* monoclinic Al₂BNP₂ [Cm, no. 8]: PBEsol G_H 79.66 GPa, Young's modulus (Voigt–Reuss–Hill average) 199.6 GPa, Poisson's ratio ν_H in the Hill approximation 0.253, estimated Vickers hardness (empirical correlation) 12.03 GPa, longitudinal wave speed c_L in a polycrystal 9.248 km/s, shear sound speed (polycrystalline) 5.321 km/s
* rhombohedral Bi₂Ga₇P₃Sb₂ [R3m, no. 160]: PET-OMAD-S (machine-learned potential) G_H 25.66 GPa, Young's modulus (Voigt–Reuss–Hill average) 66.53 GPa, C11 90.42 GPa, C12 36.19 GPa, C13 32.76 GPa, C33 106.9 GPa
* alpha-cristobalite GeO₂ [P4₁2₁2, no. 92]: PBEsol G_H 23.80 GPa, Young's modulus (Voigt–Reuss–Hill average) 51.05 GPa, C11 46.11 GPa, C12 3.01 GPa, C13 10.26 GPa, C33 39.83 GPa; vs experimental value: GeO2 (amorphous): Young's modulus 43 GPa; GeO2 (amorphous, vitreous): shear modulus 18.9 GPa (77 K)
* monoclinic AgAuBaBi₂Ca [C2/m, no. 12]: PET-OMat-S (machine-learned potential) G_H 19.71 GPa, Young's modulus (Voigt–Reuss–Hill average) 50.36 GPa, highest Γ-point phonon frequency of the simulation cell 163.4 cm⁻¹, mixing enthalpy with respect to P3̄m1 BaCaAu₂Bi₂ and P3̄m1 BaCaAg₂Bi₂ 2.670 meV/atom, Poisson's ratio ν_H in the Hill approximation 0.278, longitudinal wave speed c_L in a polycrystal 2.795 km/s
* cubic Cd₃GeN [Pm3̄m, no. 221]: PET-OMat-S (machine-learned potential) G_H 4.46 GPa, Young's modulus (Voigt–Reuss–Hill average) 13.09 GPa, C11 78.82 GPa, C12 60.62 GPa, C44 2.65 GPa, Poisson's ratio ν_H in the Hill approximation 0.467
* orthorhombic CaLa₂Mg [Pmm2, no. 25]: PET-OMat-S (machine-learned potential) G_H 12.83 GPa, Young's modulus (Voigt–Reuss–Hill average) 32.51 GPa, Poisson's ratio ν_H in the Hill approximation 0.267, longitudinal wave speed c_L in a polycrystal 3.115 km/s, shear sound speed (polycrystalline) 1.756 km/s, Debye temperature derived from elastic moduli 179.2 K
* TaNb2Sb3 [I41md]: PBEsol G_H 65.79 GPa, Young's modulus (Voigt–Reuss–Hill average) 171.0 GPa, C11 214.9 GPa, C12 146.6 GPa, C13 101.5 GPa, C33 173.7 GPa
* CaCuRuGe2 [I-4m2]: PET-OMat-S (machine-learned potential) G_H 38.35 GPa, Young's modulus (Voigt–Reuss–Hill average) 100.8 GPa, C11 128.5 GPa, C12 64.09 GPa, C13 74.23 GPa, C33 134.9 GPa
* Mg2Ag4Si2SeS7 [Pm]: PBEsol G_H 16.87 GPa, Young's modulus (Voigt–Reuss–Hill average) 46.30 GPa, highest Γ-point phonon frequency of the simulation cell 516.5 cm⁻¹, mixing enthalpy with respect to Pmn21 MgAg₂SiSe₄ and Pmn21 MgAg₂SiS₄ 5.172 meV/atom, Poisson's ratio ν_H in the Hill approximation 0.373, longitudinal wave speed c_L in a polycrystal 4.515 km/s
* rhombohedral CdO₂Sr [R3̄m, no. 166]: PET-OMAD-S (machine-learned potential) G_H 43.01 GPa, Young's modulus (Voigt–Reuss–Hill average) 114.0 GPa, C11 177.5 GPa, C12 93.58 GPa, C13 67.39 GPa, C33 166.8 GPa
* triclinic Al₃Ge₂In₃Sc₃Sn [P1̄, no. 2]: PET-OMat-S (machine-learned potential) G_H 26.46 GPa, Young's modulus (Voigt–Reuss–Hill average) 70.57 GPa, highest Γ-point phonon frequency of the simulation cell 247.9 cm⁻¹, mixing enthalpy with respect to Pmmm ScInSnAl and Pmmm ScInGeAl 6.270 meV/atom, Poisson's ratio ν_H in the Hill approximation 0.334, longitudinal wave speed c_L in a polycrystal 4.352 km/s
* orthorhombic GeLi₂S₃ [Imm2, no. 44]: PET-OMAD-S (machine-learned potential) G_H 14.46 GPa, Young's modulus (Voigt–Reuss–Hill average) 38.39 GPa, Poisson's ratio ν_H in the Hill approximation 0.328, longitudinal wave speed c_L in a polycrystal 4.697 km/s, shear sound speed (polycrystalline) 2.377 km/s, Debye temperature derived from elastic moduli 293.4 K